Simulation summary

HISS run on cubic Sr2FeRuO6 (Fm-3m) finished: Hill shear modulus = 108.8 GPa, VRH Young's modulus = 274.7 GPa, largest atomic spin magnetic moment = 4.210 μ_B, ΔH_mix relative to SrFeO3 (Pm-3m) and SrRuO3 (Pm-3m) = -168.5 meV/atom, polycrystalline Poisson's ratio ν (Hill average) = 0.262, vL (polycrystal) = 7.508 km/s
r²SCAN+D3(BJ) run on TaMo2Se6 (Cm), sheet, 2 layers finished: cleavage energy Ecl = 0.52 J/m2
vdW-DF2 run on PdIn (Pm-3m), Al substituting for In, 1 in 16 finished: density of states within about 0.4 eV of the Fermi energy = 0.378 states/eV per atom
HSE06 hybrid DFT run on hexagonal Ba3ZrRu2O9 (P63/mmc), P-on-O substitution (next to 2 Ru), 1 in every 18 substituted (remark: doubtful: the cells may differ in a second way, such as a distortion that only some of them made, so their differences needn't come from the stated change) finished: density of states within about 0.4 eV of the Fermi energy = 0.139 states/eV per atom
r2SCAN meta-GGA run on A15 W3Si (Pm-3n) finished: density of states within about 0.4 eV of the Fermi energy = 0.415 states/eV per atom, Hill shear modulus = 155.4 GPa, VRH Young's modulus = 397.1 GPa, C11 = 569.1 GPa, C12 = 162.1 GPa, C44 = 129.6 GPa
HSE06 hybrid DFT run on orthorhombic Pd3Se2 (Cmcm), Br-on-Se substitution (8-fold site), 1 in every 12 substituted (remark: doubtful: it includes the strain energy of another functional's geometry) finished: substitution energy = 0.52 eV
AM05 run on monoclinic GeBiSbTe4 (P2), neutral Sb-on-Ge antisite defect (6-fold site), 28-atom simulation cell, with respect to the elemental phases (remark: doubtful: it includes the strain energy of another functional's geometry) finished: formation enthalpy = 0.06 eV
optPBE-vdW run on BaCa6 (R-3), (10-10) surface, 4.7 Å film (remark: doubtful: it includes the strain energy of another functional's geometry) finished: surface energy per unit area = 0.52 J/m2
MACE-MPA-0 (machine-learned potential) run on Ba4SbBiO (I4mm) (remark: without LO-TO splitting) finished: top zone-centre optical mode = 231 cm-1
vdW-DF-cx run on Ge6SSeTe4 (P3m1) finished: formation energy per atom = -0.19 eV atom⁻¹
HSE06 hybrid DFT run on YScSb2, (001) film, film thickness ~8 Å, {110}-oriented with respect to the parent cubic axes, As in place of the outermost Sb finished: IP = 3.88 eV
r2SCAN meta-GGA run on orthorhombic V11Mo (Immm), (001) facet, 12.6-Å-thick slab finished: calculated band gap = 0.00 eV